{"compound": "interstitial In in densified vitreous SiO₂", "system": "charge +1, Fermi level at mid-gap, mean over cells' lowest sites", "method": "DD-PBE0 on r2SCAN geometries", "remark": "not checked against measurements; the glass is a bond-switching model", "solution energy (against a free In atom) [eV]": -2.09}
{"compound": "InGaZnO₄ (amorphous)", "system": "one Kr atom, at one cell's lowest site, centred 2.27 Å from the nearest atom of the undisturbed glass, closest contact Kr to Zn 2.65 Å", "method": "r2SCAN on r2SCAN+rVV10 geometries", "remark": "not checked against measurements; a learned potential made the glass; bonds of the glass change", "solution energy (from the free gas, negative if bound) [eV]": 2.10}
{"compound": "iridium monosilicide", "space_group": "Pnma", "system": "vanadium incorporated on the iridium sublattice, rich limits set by the pure elements or spontaneous vacancies, ignoring other compounds", "method": "optB86b-vdW on r2SCAN geometries", "remark": "not checked against measurements", "solution energy (Ir-rich, V from bulk V) [eV]": 0.67, "solution energy (Si-rich, V from bulk V) [eV]": -0.62}
{"compound": "Ru2Al3", "space_group": "I4/mmm", "system": "In on Ru's site", "method": "r²SCAN", "remark": "not checked against measurements", "solution energy (against bulk In and bulk Ru) [eV]": 2.49}
{"compound": "Ta4N3", "space_group": "I4/mmm", "system": "interstitial F, most stable site, F taken from F2 gas", "method": "r2SCAN+rVV10 on rescaled r2SCAN geometries", "remark": "not checked against measurements", "solution energy (without zero-point energy) [eV]": -0.06, "solution energy (with zero-point energy from r2SCAN) [eV]": -0.03}
{"compound": "vanadium aluminium carbide", "space_group": "P6₃/mmc", "system": "V_C–N complex, N next to 6 V, including the vacancy's formation, N taken from NH3 with release of H2, removed C referred to the pure element", "method": "r2SCAN+rVV10 on rescaled r2SCAN geometries", "remark": "not checked against measurements", "solution energy (without zero-point energy) [eV]": -0.37, "solution energy (with zero-point energy from r2SCAN) [eV]": -0.78}
{"compound": "interstitial Mo atom in a-SiOₓ (x = 1.75)", "system": "charge +2, Fermi level at mid-gap, mean over cells' lowest sites", "method": "r²SCAN", "remark": "not checked against measurements; the glass is a bond-switching model", "solution energy (against bulk Mo) [eV]": 6.51, "solution energy (against a free Mo atom) [eV]": 0.90}
{"compound": "tungsten silicide", "space_group": "I4/mmm", "system": "V_Si–H complex, H next to 1 W and 4 Si, including the vacancy's formation, H taken from H2 gas, removed Si referred to the pure element", "method": "PBEsol on rescaled r2SCAN geometries", "remark": "not checked against measurements; vacancy energies converge slowly with the cell's size in this crystal", "solution energy (without zero-point energy) [eV]": 1.80, "solution energy (with zero-point energy from r2SCAN) [eV]": 1.82}
{"compound": "WN", "space_group": "Pm-3m", "system": "O trapped at a vacancy of W, O next to 3 W, host N displaced off the lattice sites, including the vacancy's formation, O taken from H2O with release of H2, removed W referred to the pure element", "method": "PBEsol on rescaled r2SCAN geometries", "remark": "not checked against measurements", "solution energy (without zero-point energy) [eV]": 2.75, "solution energy (with zero-point energy from r2SCAN) [eV]": 2.54}
{"compound": "AuAl2", "space_group": "Fm-3m", "system": "Br trapped at a vacancy of Al, Br next to 4 Au and 6 Al, including the vacancy's formation, Br taken from Br2 gas, removed Al referred to the pure element", "method": "PBEsol on rescaled r2SCAN geometries", "remark": "not checked against measurements", "solution energy (without zero-point energy) [eV]": 2.06, "solution energy (with zero-point energy from r2SCAN) [eV]": 2.07}
{"compound": "molybdenum monocarbide", "space_group": "P6̄m2", "system": "hafnium incorporated on the molybdenum sublattice, rich limits set by the pure elements or spontaneous vacancies, ignoring other compounds", "method": "optB86b-vdW on r2SCAN geometries", "remark": "not checked against measurements", "solution energy (Mo-rich, Hf from bulk Hf) [eV]": 0.52, "solution energy (C-rich, Hf from bulk Hf) [eV]": 0.07}
{"compound": "Nb₄N₃", "space_group": "I4/mmm", "system": "germanium incorporated on the niobium sublattice, the lowest of the inequivalent sites", "method": "optB86b-vdW on r2SCAN geometries", "remark": "not checked against measurements", "solution energy (against bulk Ge and bulk Nb) [eV]": 3.01}